First-principles data

Compound & Case & Theory & Remark & Result \\
\hline
Si(111) with a monolayer of H (one on each outermost Si atom) & etch step (*Si)GeHF2 + HF(g) + H2O(g) → *SiH + GeHF3(g) + H2O(g) (HF breaking the last Ge-Si back bond, with H2O as the proton's relay), 1.15 nm² supercell & HSE06-D3(BJ)//r²SCAN+rVV10 with a CCSD(T) cluster correction & r2SCAN+rVV10 missed its lab check on barriers & activation energy E$_a$ with respect to the adsorbed reactant state 2.19 eV; transition-state energy relative to the separated reactants 1.45 eV; transition-state energy relative to the adsorbed products 1.87 eV \\
amorphous SiO$_2$ with a surface OH concentration of 4.1 × 10¹⁴ cm⁻² & etch step (*O)2SiCl2 + HF(g) → (*O)SiCl2F + *OH (HF breaking the Si-O back bond; once the site has reacted with 1 HCl), reacting Si: initial d(Si-O) = 1.60, 1.61 Å, d(Si-Cl) = 2.02, 2.04 Å, 1.61 Å bond broken, 1.45 nm² supercell & HSE06-D3(BJ)//r²SCAN+rVV10 with a ωB97M-V cluster correction & r2SCAN+rVV10 missed its lab check on barriers; one patch of a glass that a learned potential made; one site of one small amorphous model; the surface is metastable, as it has a lower form & activation energy E$_a$ with respect to the adsorbed reactant state 1.53 eV; transition-state energy relative to the separated reactants 0.90 eV; reverse activation energy 1.54 eV \\
NH$_2$/NH-terminated β-Si$_3$N$_4$(10$\bar{1}$0) (4.5 NH$_2$/nm², 4.5 NH/nm²) & etch step (*N)3Si(NH2) + H2O(g) → (*N)3Si(OH) + NH3(g) (H2O replacing NH2), 1.32 nm² supercell & HSE06-D3(BJ)//r²SCAN+rVV10 & r2SCAN+rVV10 missed its lab check on barriers & activation energy E$_a$ with respect to the adsorbed reactant state 1.32 eV; transition-state energy relative to the separated reactants 0.74 eV; transition-state energy relative to the adsorbed products 1.75 eV \\
amorphous Al$_2$O$_3$ with 7.2×10¹⁴ OH/cm² & reaction O-H* + SiMe2(NMe2)2 → O-SiMe2(NMe2)* + HNMe2 (SiMe2(NMe2)2 = bis(dimethylamino)dimethylsilane), 1.11 nm² surface unit cell & HSE06-D3(BJ)//r²SCAN+rVV10 & r2SCAN+rVV10 missed its lab check on barriers; a higher saddle may lie on the way; one patch of a glass that a learned potential made; the slab has a lower form & reaction barrier from the adsorbed state 0.98 eV; transition-state energy relative to the separated reactants -0.42 eV \\
H-covered Si(001)-2×1 & reaction GeH4(g) + H* → GeH3* + H2(g) (exchange with a surface group; the molecule's Ge atom gives one of its own H atoms to the leaving group, and takes the surface's) at a surface Ge atom next to Ge, 2.36 nm² cell & HSE06-D3(BJ)//r²SCAN+rVV10 & not checked against measurements; a lower path may exist & energy barrier measured from the adsorbed state 2.15 eV; transition-state energy relative to the separated reactants 1.86 eV; barrier for the back reaction of the adsorbed products 2.44 eV; energetic span δE, max(E$_j$ − E$_i$) with state j after state i, desorption included 2.15 eV \\
clean Ge(001)-(2×1) capped with a single atomic layer of As & reaction 2 As (top layer) → As2(g) + a dimer vacancy (desorption of a group V dimer) at the two atoms of one dimer (bare As and bare As), surface cell area 2.56 nm² & RPBE//r²SCAN+rVV10 & not checked against measurements; for the first to leave a perfect terrace; no saddle was found & reaction barrier 3.93 eV \\
clean Ru(0001) & reaction C5H14NSi* + H2O → SiMe3(NMe2) + OH* at a full inhibitor layer of (dimethylamino)trimethylsilane (bound by SiMe3(NMe2) → SiC5H14N* + ½ H2; 1.9 per nm²), 1.57 nm² surface unit cell & RPBE//r²SCAN+rVV10 & r2SCAN+rVV10 missed its lab check on layers' densities and losses & reaction barrier from the adsorbed state 0.97 eV; transition-state energy relative to the separated reactants 1.21 eV; reaction energy with the products still adsorbed, referenced to the separated reactants 0.22 eV; E(separated products) − E(separated reactants) -0.86 eV; ΔE$_{rxn}$ (separated reactants → separated products, surface annealed) -0.93 eV; energy cost of desorbing the volatile by-product -1.08 eV \\
otherwise clean Si(001)-2×1, with one C atom just under the site & reaction SiH3* → SiH2* + H* (decomposition of an adsorbed fragment; the group's H moves to a surface Si atom that is three or more bonds from its site, and its Si atom bonds to a surface Si atom that is two bonds from its site) at the two atoms of one dimer (Si-SiH3 and Si-H), 2.36 nm² cell & HSE06-D3(BJ)//r²SCAN+rVV10 & r2SCAN+rVV10 missed its lab check on barriers; a state with two lone dangling bonds may have a lower, spin-polarized form; the path was followed in a higher electronic state & reaction barrier 1.02 eV; reverse activation energy 2.22 eV \\